DFT results

| formula | space group | theory | remark | result |
|---|---|---|---|---|
| junction between CdMgS (Cd fraction 0.3125) and In0.0625Al0.75Ga0.1875As0.8125P0.1875, coherently strained to (110)-oriented Ge | - | HSE06 + spin-orbit coupling | this method failed a lab check: barrier for electrons | conduction band offset of In0.0625Al0.75Ga0.1875As0.8125P0.1875 with respect to Cd0.3125Mg0.6875S 0.242 eV |
| YOI/Bi2Te2S heterobilayer | - | r2SCAN+rVV10 with HSE06 band edges | - | conduction band offset of YOI with respect to Bi2Te2S 2.47 eV |
| RhTe(10-10) (P63/mmc) with a Nd(0001) (P63/mmc) overlayer | - | r2SCAN+rVV10 | - | work of interfacial separation 2.85 J m⁻²; shortest distance across the interface 3.00 Å; Φ(Nd) − Φ(RhTe) -1.47 eV |
| Co7NiSi16 | Fm-3m | r²SCAN | - | driving force (−ΔE) for reaction with solid copper 0.04 eV per Cu atom; first-step mass gain due to Cu uptake 110.4 % |
| BeO(10-10) (P63mc) with a Sr2Ge(001) (Pnma) overlayer | - | r2SCAN+rVV10 | - | work of interfacial separation 1.00 J m⁻²; shortest distance across the interface 2.40 Å; interfacial dipole shift -0.582 eV |
| Ti5Te4(100) (I4/m)/MgWO4(110) (P2/c) | - | r2SCAN+rVV10 with HSE06 band edges | this method failed a lab check: a barrier's change between two metals on one substrate | electron Schottky barrier 0.363 eV; hole Schottky barrier 4.45 eV |
| K2Te(111) (Fm-3m) with an Al(111) (Fm-3m) overlayer | - | r2SCAN+rVV10 | this method failed a lab check: work of separation | work of interfacial separation 0.341 J m⁻² |
| amorphous BaO on 4H-SiC | - | r2SCAN with hybrid band edges | a learned potential made the glass; this method failed a lab check: barrier for electrons | electron injection barrier -0.104 eV |
| Y2O3(110)–TiN(001) interface | - | r2SCAN+rVV10 | - | interlayer distance at the interface 2.19 Å |
| CaF2(111) (Fm-3m) on TeO2(110) (P41212) | - | r2SCAN+rVV10 with HSE06 band edges | - | valence band offset of CaF2 with respect to TeO2 -3.04 eV; conduction band offset of CaF2 with respect to TeO2 2.32 eV |
| YPo(100) (Fm-3m) with a Nb(100) (Im-3m) overlayer | - | r2SCAN+rVV10 | - | work of interfacial separation 2.07 J m⁻²; shortest distance across the interface 3.08 Å; Φ(Nb) − Φ(YPo) 0.736 eV |
| Zr6ZnTl | #200 | r²SCAN | - | formation energy -0.1 eV/atom |
| ZrMo2O8(20-1) (C2/c) on PbI2(0001) (P63mc) | - | r2SCAN+rVV10 with HSE06 band edges | - | valence band offset of ZrMo2O8 with respect to PbI2 -2.48 eV; conduction band offset of ZrMo2O8 with respect to PbI2 -0.352 eV |
| Mg-terminated KMgF3(001)–CuAu(101) interface | - | r2SCAN+rVV10 | this method failed a lab check: a work of adhesion's change between two substrates | work of separation (WoS) 0.520 J m⁻²; min(W_sep, 2γ_metal) 0.520 J m⁻²; θc 129 deg |
| Ni8GeSi7 | #2 | r²SCAN | - | shear elastic modulus 87 GPa; tensile modulus 224 GPa |
| Pt with Be in solid solution (800 K) | - | r²SCAN | - | free energy of grain boundary segregation -0.081 eV; GB segregation energy at the energetically preferred site -0.860 eV; misfit volume ΔV -4.96 Å³ |